When orthorhombic barium lead titanium oxide BaPbTi2O6 (space group Pmm2) is calculated with HSE06+BSE, the refractive index at 589 nm including excitonic effects is 2.515.
In experiments on BeTe (F-43m), the refractive index is 2.65 (at 589 nm). We ran HSE06+BSE on wurtzite BeTe and found that its refractive index at 589 nm including excitonic effects is 2.933.
We ran HSE06+BSE on cubic Na3TeF (space group Pm-3m) ((001) biaxial strain, ε = -1.6%) and found that its refractive index at 589 nm including excitonic effects is 2.377.
We ran HSE06+BSE on tetragonal LuOBr (space group P4/nmm) and found that its refractive index at 589 nm including excitonic effects is 2.124.
When orthorhombic ordered Ga0.2Al0.8N (space group Immm) (P = 9 GPa) is calculated with G0W0+BSE, the refractive index at 589 nm including excitonic effects is 2.296.
When unstrained C (diamond, Fd-3m) is measured, the refractive index is 2.4 (visible). When C (space group Fd-3m) (-1.5% biaxial strain in the (110) plane) is calculated with HSE06+BSE, the refractive index at 589 nm including excitonic effects is 2.494.
Measurements on MgSiO3 (clinoenstatite, P21/c) at ambient pressure find a refractive index of 1.654 (at 589 nm). We ran G0W0+BSE on rhombohedral MgSiO3 (space group R32) (P = 6 GPa) and found that its refractive index at 589 nm including excitonic effects is 1.735.
When tetragonal indium gallium fluoride In2GaF5 (space group I4mm) is calculated with G0W0+BSE, the refractive index at 589 nm including excitonic effects is 1.900.
We ran HSE06+BSE on trigonal Al5BN6 (space group P31m) and found that its refractive index at 589 nm including excitonic effects is 2.163.
We ran HSE06+BSE on orthorhombic ordered Ge0.5Si0.5O2 (space group Cmmm) and found that its refractive index at 589 nm including excitonic effects is 1.885.
When orthorhombic ordered Mg0.5Zn0.5O (space group Pmmn) ((100) biaxial strain, ε = -0.75%) is calculated with HSE06+BSE, the refractive index at 589 nm including excitonic effects is 1.963.
We ran HSE06+BSE on LuBS3 (space group C2/m) (on the lattice of LaBS3) and found that its refractive index at 589 nm including excitonic effects is 2.799.
When SrCaTe2 (space group R-3m) is calculated with HSE06+BSE, the refractive index at 589 nm including excitonic effects is 2.838.
We ran HSE06+BSE on orthorhombic scandium aluminum nitride ScAl2N3 (space group Imm2) and found that its refractive index at 589 nm including excitonic effects is 2.358.
We ran HSE06+BSE on orthorhombic magnesium zinc tin oxide MgZnSnO4 (space group Imma) and found that its refractive index at 589 nm including excitonic effects is 1.954.
When tetragonal hafnium tin oxide HfSnO4 (space group I4_1/amd) is calculated with G0W0+BSE, the refractive index at 589 nm including excitonic effects is 2.088.